Simulation summary

Q: What does r2SCAN with HSE06 band edges give for the point defect O_i in orthorhombic zinc vanadium oxide ZnV2O6 [Pbcn] (growth conditions giving the lowest defect formation energy) (remark: further charges may be stable)?
A: The formation energy with Fermi level in mid gap is 3.45 eV.

Q: What does HSE06 give for migration of the Ge interstitial in hexagonal tungsten sulfide WS2 [P63/mmc] (bulk 2H, charge state 0) (remark: r2SCAN's barrier changed by -0.12 eV from the smaller supercell to the larger, so it may not be converged in the cell's size)?
A: The migration barrier (within the (0 0 1) plane) is 0.60 eV.

Q: What does r²SCAN give for triclinic yttrium zirconium oxide YZr4O9(10-1) [P1] (terminated by 2 O over 2 O and Zr, from the bulk band edges)?
A: The ionization energy is 3.2 eV.

Task: estimate the r²SCAN result for B35 CoSn(0001) (terminated by Co3Sn over 2 Sn).
Answer: work function 4.3 eV